At the LDA (VWN) level, ordered Ta0.5Nb0.5 in R-3m shows a DOS within ~0.4 eV of E_F of 0.963 states/eV per atom.
According to HSEsol, BaIn2Sb in P4mm has a DOS within ~0.4 eV of E_F of 0.230 states/eV per atom.
At the optPBE-vdW level, ScHfRuNi in F-43m shows a DOS within ~0.4 eV of E_F of 0.652 states/eV per atom.
At the HSE12 level, an aluminum substitutional on silicon in ordered TiSi0.5Ge1.5 in C222 (sublattice concentration 1/6) shows a DOS within ~0.4 eV of E_F of 0.275 states/eV per atom.
At the DFT (PBEsol) level, a nickel substitutional on cobalt in Ca2CoC2N2 in C2/c (sublattice concentration 1/4) (remark: doubtful: it relaxed to a cell whose proportions differ from the given one's by over 8%) shows a DOS within ~0.4 eV of E_F of 0.273 states/eV per atom.
According to optB88-vdW, a neutral H interstitial in YTi2Rh2 in I4/mmm (25-atom cell) has a DOS within ~0.4 eV of E_F of 0.868 states/eV per atom.
According to MS0, Sc2AgAl2 in P4/mbm has a DOS within ~0.4 eV of E_F of 0.638 states/eV per atom.
At the DFT (r2SCAN) level, Zr6AlO in R-3 shows a DOS within ~0.4 eV of E_F of 0.828 states/eV per atom.
At the SG4 level, a nickel substitutional on germanium in tantalum digermanide (TaGe2) in P3_212 (sublattice concentration 1/18) (remark: doubtful: the average over energy may be far from the value at the Fermi level itself, and can even change the other way) shows a DOS within ~0.4 eV of E_F of 0.343 states/eV per atom.
According to AM05, a neutral Li interstitial in Sc2PAs in P4/mmm (32-atom cell) has a DOS within ~0.4 eV of E_F of 0.170 states/eV per atom.
At the hybrid DFT (HSE06) level, a neutral In vacancy in ScCu9In2 in C2/m (36-atom cell) shows a DOS within ~0.4 eV of E_F of 0.365 states/eV per atom.
At the DFT (PBEsol) level, an yttrium substitutional on barium (site 2 of 2) in Ba3FeSn2O9 in P-3m1 (sublattice concentration 1/9) shows a DOS within ~0.4 eV of E_F of 0.118 states/eV per atom, a spin polarisation near the Fermi level of 11.32 %, a net spin magnetization integrated over the cell of 13 μ_B and a largest local spin magnetic moment μ_spin of 3.444 μ_B.
At the DFT-LDA level, Mn2Fe3Ga3 in Pmmm shows a DOS within ~0.4 eV of E_F of 0.762 states/eV per atom, a spin polarisation near the Fermi level of -37.02 % and a largest local spin magnetic moment μ_spin of 2.575 μ_B.
At the hybrid DFT (HSE06) level, Li substituting for Si (site 2 of 2) in Pd2Si in P31m (1 in 9) shows a DOS within ~0.4 eV of E_F of 0.251 states/eV per atom.
According to hybrid DFT (HSE06), Ga3B15P16O2 in Cm (middle pair) has a DOS within ~0.4 eV of E_F of 0.002 states/eV per atom.
At the DFT (r2SCAN) level, Zr substituting for Nb in Nb4FeP in P4/mcc (1 in 16) shows a DOS within ~0.4 eV of E_F of 0.888 states/eV per atom.